MACE-MPA-0 (machine-learned potential) run on monoclinic Na2LaYSe4 (P2/m, monoclinic) finished: lowest zone-center optical phonon frequency (negative if imaginary) = 63.32 cm⁻¹
DFT (r2SCAN) run on tetragonal YAu2Ge2 (I4/mmm, tetragonal) finished: lowest zone-center optical phonon frequency (negative if imaginary) = 15.70 cm⁻¹
DFT (r2SCAN) run on triclinic Na3InI2Cl4 (P-1, triclinic), (001)-plane biaxial strain: +1% finished: lowest zone-center optical phonon frequency (negative if imaginary) = 36.28 cm⁻¹
SevenNet-0 (machine-learned potential) run on rhombohedral In2Ga3As2Sb3 (R3m, rhombohedral) finished: lowest zone-center optical phonon frequency (negative if imaginary) = 26.80 cm⁻¹